Compound & Case & Theory & Remark & Contribution of implicit solvation to the free energy of activation at 25 °C [kJ/mol] & ZPE correction to the activation free energy at 25 °C [kJ/mol] & Thermal enthalpy term ΔH‡_therm of the Gibbs energy of activation at 25 °C [kJ/mol] & −TΔ‡S (25 °C) [kJ/mol] \\
\hline
wet-etch step in which HF and H$_{3}$O⁺ in water jointly break the In-N bond of the InN cluster model In(OH)F(H$_{2}$O)-NHIn(OH)$_{2}$(H$_{2}$O) & pathway with the new ligand coordinating to the metal first, 3 additional explicit waters, preformed etchant complex at 1 mol/L & ωB97M-V/SMD//B3LYP-D4 & this method missed its lab check; the metal has fewer neighbors than in many solids, so may react far more easily than its film; the metal may hold too few waters; ωB97M-V's barriers on metals are below measured ones; forms with a further bridge, which can be much lower, were left out & -22.6 & -12.0 & 5.5 & -11.4 \\